Simulation summary

compound; system; method; remark; result
2H-aluminum nitride; As-on-Al substitution, net spin 0 μB at charge +2 and 1 μB at charge +1; r²SCAN; "one charge is never the lowest (negative U); such values missed their lab check"; emission linewidth at 0 K for hole capture by the +1 charge state 0.71 eV
HCOOH* → HCO* + OH* on iridium(111) with a preadsorbed acac layer of 1.9 acac per nm²; 1.61 nm² cell, acac: acetylacetonate; harmonic transition-state theory on RPBE//rev-vdW-DF2; -; "log10 of the forward rate constant in s⁻¹ at 200 °C 6.1; log10 of the forward rate constant in s⁻¹ at 300 °C 7.0; log10 of the forward rate constant in s⁻¹ at 400 °C 7.7; log10 of the reverse rate constant in s⁻¹ at 300 °C, per site at unit coverages 8.5"